With HSE06 + one-dimensional multiphonon theory, we obtain for O-site Br in monoclinic hafnium oxide [P2_1/c] (O site type: 3 × Hf at mean 2.08 Å, spin polarization 1 μB at q = 0 and 0 μB at q = -1) (remark: near or past the s-wave limit, so it only shows fast capture; such values missed their lab check badly, and real capture can be far faster) a direct multiphonon-emission cross section for conduction-band electron capture at 300 K, q = 0 of 1.1e-14 cm², a direct multiphonon-emission cross section for conduction-band electron capture at 150 K, q = 0 of 1.2e-14 cm², a direct multiphonon-emission cross section for conduction-band electron capture at 450 K, q = 0 of 1.1e-14 cm², an electron capture coefficient Cn at 300 K by direct multiphonon capture, initial charge state 0 of 1e-07 cm³/s and a local Arrhenius activation energy of the electron-capture cross-section σn at about 300 K, trap charge 0 before capture of 0.00 eV. With HSE06 + one-dimensional multiphonon theory, we obtain for a C monovacancy neighboring Si-site B in 4H-silicon carbide (hk pair with h on the C sublattice and k on the Si sublattice, net magnetic moment 1 μB when the charge is 0 and 0 μB when it is -1) (remark: such values missed their lab check badly, and real capture can be far faster) a direct multiphonon-emission cross section for conduction-band electron capture at 300 K, q = 0 of 5.2e-14 cm², a direct multiphonon-emission cross section for conduction-band electron capture at 150 K, q = 0 of 6.8e-14 cm², a direct multiphonon-emission cross section for conduction-band electron capture at 450 K, q = 0 of 4.4e-14 cm², an electron capture coefficient Cn at 300 K by direct multiphonon capture, initial charge state 0 of 1e-06 cm³/s and a local Arrhenius activation energy of the electron-capture cross-section σn at about 300 K, trap charge 0 before capture of -0.01 eV. With r²SCAN + one-dimensional multiphonon theory with HSE06 coupling, we obtain for Pt on Ga's site in beta-Ga2O3 [C2/m] (on the Ga site with 6 O neighbours at a mean 2.00 Å, net spin 0 μB at charge +1 and 1 μB at charge 0) (remark: the host also self-traps holes; such values missed their lab check badly, and real capture can be far faster) a hole capture cross section by direct multiphonon emission at 300 K for the defect in charge state 0 of 2.1e-19 cm². Calculations on a N monovacancy neighboring Ga-site Sn in hexagonal gallium nitride (total spin moment of 0 μB in the +2 charge state and 1 μB in the +1 charge state) with r²SCAN + one-dimensional multiphonon theory with HSE06 coupling (remark: other routes probably dominate; such values missed their lab check badly, and real capture can be far faster) yield a hole capture cross section by direct multiphonon emission at 300 K for the defect in charge state +1 of 5.9e-23 cm². With HSE06 + one-dimensional multiphonon theory, we obtain for antisite As on the In sublattice in CuAu-I ordered InGaAs2 (total spin moment of 0 μB in the +2 charge state and 1 μB in the +1 charge state) (remark: depends on where the coupling is taken; such values missed their lab check badly, and real capture can be far faster) a hole capture cross section by direct multiphonon emission at 300 K for the defect in charge state +1 of 3.6e-18 cm², a hole capture cross section by direct multiphonon emission at 150 K for the defect in charge state +1 of 5.6e-19 cm², a hole capture cross section by direct multiphonon emission at 450 K for the defect in charge state +1 of 8.2e-18 cm², a nonradiative hole capture coefficient at 300 K, direct multiphonon emission, for a centre initially in charge state +1 of 6.3e-11 cm³/s and an activation energy of the hole capture cross section near 300 K for charge state +1 of 0.06 eV. With r²SCAN + one-dimensional multiphonon theory with HSE06 coupling, we obtain for the O self-interstitial neighboring a H interstitial in low quartz (silica) (total magnetic moment 1 μB for q = 0 and 0 μB for q = -1, metastable configuration at q = -1) (remark: from an extrapolated curve; other routes probably dominate; near or past the s-wave limit, so it only shows fast capture; depends on where the coupling is taken; such values missed their lab check badly, and real capture can be far faster) a hole capture cross section by direct multiphonon emission at 300 K for the defect in charge state -1 of 3.8e-14 cm². With HISS + one-dimensional multiphonon theory with HSE06 coupling, we obtain for Al-site Rh in α-alumina [R-3c] (total spin moment of 2 μB in the +2 charge state and 1 μB in the +1 charge state) (remark: depends on where the coupling is taken; such values missed their lab check badly, and real capture can be far faster) a hole capture cross section by direct multiphonon emission at 300 K for the defect in charge state +1 of 6.2e-20 cm². With r²SCAN + one-dimensional multiphonon theory with HSE06 coupling, we obtain for a H interstitial neighboring Si-site B in β-silicon nitride (total magnetic moment 0 μB for q = 0 and 1 μB for q = -1, metastable configuration at q = -1) (remark: it has rearranged away from the named sites; one charge is never the lowest (negative U); one vibration describes it poorly; from an extrapolated curve; such values missed their lab check badly, and real capture can be far faster) a direct multiphonon-emission cross section for conduction-band electron capture at 300 K, q = 0 of 2e-18 cm². With r²SCAN + one-dimensional multiphonon theory with HSE06 coupling, we obtain for Zr-site Os in baddeleyite (zirconia) (total magnetic moment 0 μB for q = -2 and 1 μB for q = -3, metastable configuration at q = -2) (remark: a lower electronic state was found; one charge is never the lowest (negative U); the host also self-traps holes; from an extrapolated curve; other routes probably dominate; such values missed their lab check badly, and real capture can be far faster) a hole capture cross section by direct multiphonon emission at 300 K for the defect in charge state -3 of 4.1e-24 cm². With HSE06 + one-dimensional multiphonon theory, we obtain for Ga-site Os in InGaZnO4 (IGZO) [P2/m] (cation-ordered structure, total magnetic moment 1 μB for q = +2 and 0 μB for q = +1) (remark: the spin is unsure; from an extrapolated curve; such values missed their lab check badly, and real capture can be far faster) a hole capture cross section by direct multiphonon emission at 300 K for the defect in charge state +1 of 3.2e-23 cm², a hole capture cross section by direct multiphonon emission at 450 K for the defect in charge state +1 of 4e-22 cm², a nonradiative hole capture coefficient at 300 K, direct multiphonon emission, for a centre initially in charge state +1 of 2.6e-16 cm³/s and an activation energy of the hole capture cross section near 300 K for charge state +1 of 0.16 eV. Calculations on Ga-site P in zinc-blende gallium arsenide (total spin moment of 0 μB in the +2 charge state and 1 μB in the +1 charge state) with HSE06 + one-dimensional multiphonon theory (remark: other routes probably dominate; depends on where the coupling is taken; such values missed their lab check badly, and real capture can be far faster) yield a hole capture cross section by direct multiphonon emission at 300 K for the defect in charge state +1 of 9.8e-22 cm², a hole capture cross section by direct multiphonon emission at 150 K for the defect in charge state +1 of 3e-24 cm², a hole capture cross section by direct multiphonon emission at 450 K for the defect in charge state +1 of 2.5e-20 cm², a nonradiative hole capture coefficient at 300 K, direct multiphonon emission, for a centre initially in charge state +1 of 1.5e-14 cm³/s and an activation energy of the hole capture cross section near 300 K for charge state +1 of 0.22 eV. Calculations on a Ge interstitial in diamond cubic silicon [Fd-3m] (total magnetic moment 1 μB for q = +1 and 0 μB for q = 0, metastable configuration at q = 0) with HSE06 + one-dimensional multiphonon theory (remark: one charge is never the lowest (negative U); from an extrapolated curve; near or past the s-wave limit, so it only shows fast capture; such values missed their lab check badly, and real capture can be far faster) yield a direct multiphonon-emission cross section for conduction-band electron capture at 300 K, q = +1 of 7.8e-13 cm², a direct multiphonon-emission cross section for conduction-band electron capture at 150 K, q = +1 of 1.2e-12 cm², a direct multiphonon-emission cross section for conduction-band electron capture at 450 K, q = +1 of 5.3e-13 cm², an electron capture coefficient Cn at 300 K by direct multiphonon capture, initial charge state +1 of 1.6e-05 cm³/s and a local Arrhenius activation energy of the electron-capture cross-section σn at about 300 K, trap charge +1 before capture of -0.02 eV.